Computed values

compound & system & theory & remark & result \\
\hline
anion-doped polar o-HfO$_{2}$ with 3.12% of the anion sites occupied by N and 1.56% of the O sites vacant as charge compensation & (111) film at -2% biaxial strain, Hf32O61N2 cell, lowest unconstrained path found for polarization reversal in 32 formula units & r2SCAN meta-GGA & not checked against measurements & switching barrier 41.7 meV per formula unit \\
SiBr3I adsorbed on Si-terminated Mo5Si3(110) & - & detailed balance with unit sticking on rev-vdW-DF2 & this method missed its lab check on binding energies & log10 of the desorption rate constant in s⁻¹ (200 °C) 9.3; log10 of the desorption rate constant in s⁻¹ (300 °C) 10.6; log10 of the desorption rate constant in s⁻¹ (400 °C) 11.5 \\
Mo_i in amorphous Hf$_{2}$Si$_{2}$O$_{5}$N$_{2}$ & ε$_{F}$ = E$_{g}$/2, referenced to the VBM & r²SCAN+rVV10 on r²SCAN geometries & not checked against measurements; a learned potential made the glass & most stable charge state 2 e \\
CH3OH adsorbed on Rh(111) precovered with 2.5 Me-amd per nm² & 1.57 nm² cell, Me-amd: N,N'-dimethylacetamidinate & RPBE//rev-vdW-DF2 & the same calculation in rev-vdW-DF2 missed its lab check on clean surfaces & adsorption energy (negative if bound) -0.04 eV \\
hydroxylated monoclinic HfO$_{2}$(-111) with terminal and bridging OH densities of 2.3 and 2.3 nm⁻² respectively & band of the umbrella of CH3 bonded to C (2 modes per cell) at the reacting site after the step O-H* + AlEt3 → O-AlEt2* + C2H6, simulation cell of 1.3 nm² & r²SCAN+rVV10 & such values missed their lab check in r2SCAN+rVV10; the product may have lower forms & harmonic wavenumber of the band's lowest mode 1373 cm-1; harmonic wavenumber of the band's highest mode 1378 cm-1 \\
the reaction SiBr3N(CH3)2* → N(CH3)2* + SiBr3* on Mo/Si-terminated tetragonal MoSi2(110) & - & optB88-vdW//rev-vdW-DF2 & the same calculation in rev-vdW-DF2 missed its lab check; an adsorbate has partly split; only an estimate, as no saddle converged & activation barrier from the adsorbed reactant 1.01 eV \\
inward hopping of S at the Ta (110) facet & 1.6 S/nm², most stable surface site → most stable subsurface site within the top 2.15 Å & rev-vdW-DF2 & not checked against measurements; the saddle leads to a state with a displaced host atom & overall barrier (without zero-point energy) 3.33 eV; zero-point correction to the barrier 0 eV; rate prefactor (300 °C) 2.1e+12 s⁻¹ \\
initially bare α-Al2O3(0001), then modified (O replaced by 2 F: 5.1 per nm²) & recoil ejection of AlF from the surface, kick along the outward normal to the group AlF as a whole with ligands that it shared with its neighbours, which has 2 Al-O, 2 Al-F and 1 F-Al bonds to the surface and whose Al lies 1.70 Å below the highest atom, 1.37 nm² cell at 0 K, one trajectory after a recoil of 16.07 eV & r²SCAN molecular dynamics & - & gain in potential energy (at 6.69 fs) 2.67 eV; gain in potential energy (at 14.1 fs) 5.73 eV; gain in potential energy (at 24.62 fs) 8.76 eV; gain in potential energy (at 35.84 fs) 10.23 eV; gain in potential energy (at 49.77 fs) 10.13 eV; gain in potential energy (at 63.32 fs) 10.55 eV \\